| crystal | case | functional | mean distance from Be to 3 N neighbours (for the defect's Be) [Å] | mean distance from Al to 4 N neighbours (for the defect's Al) [Å] |
|---|---|---|---|---|
| GaN | complex formed by substitutional aluminum on the gallium site and substitutional beryllium on the gallium site (AlGa–BeGa), q = 0, point group Cs | HSE06 at r2SCAN's lattice | 1.714 | 1.888 |